DFT results

PBEsol gives Cu4Zn2HfTiSe8 (C2) a ΔH_mix relative to Cu2ZnHfSe4 (I-4) and Cu2ZnTiSe4 (I-4) of 0.591 meV/atom.